compound  symmetry  system  functional  remark  result
zinc-blende SiGe  -  Mn at an interstitial site, ordered compound, not a random alloy, M_tot(q = +2) = 5 μB, M_tot(q = +1) = 4 μB  HSE  the carrier changes its orbital on the way; from an extrapolated curve; such barriers missed their lab check, and real ones can be far lower  classical capture barrier from the configuration-coordinate curves (electron capture at charge +2) 0.95 eV
α-quartz SiO2  P3221  interstitial N, net spin 1 μB at charge 0 and 0 μB at charge -1  HSE  such barriers missed their lab check, and real ones can be far lower  classical capture barrier from the configuration-coordinate curves (electron capture at charge 0) 0.23 eV; Marcus capture barrier (electron capture at charge 0) 0.05 eV; classical capture barrier from the configuration-coordinate curves (hole capture at charge -1) 1.99 eV; Marcus capture barrier (hole capture at charge -1) 0.73 eV